Computed values

| compound | system | method | remark | TS energy vs. gas-phase reactant [eV] | difference in gas-referenced transition-state energy between the covered and clean surfaces (covered − clean) [eV] |
|---|---|---|---|---|---|
| reaction Mo((CH3)3CN)2(N(CH3)2)2* → Mo(CH3C(CH2)(CH3)N)((CH3)3CN)(N(CH3)2)2* + H* on Mo(110) precovered with 11.4 Si per nm² | simulation cell of 1.75 nm² in the surface plane | r2SCAN+rVV10//rev-vdW-DF2 | the same calculation in rev-vdW-DF2 missed its lab check on clean surfaces' barriers | -1.80 | 2.68 |